Simulation summary

compound; space group; case; functional; defect formation energy (no ionic relaxation) [eV]; Δμ_tot [Bohr magnetons]
GaAlP2; R3m; neutral P vacancy, site 3a at 0 0 0.62, P-rich; r2SCAN; 4.43; 1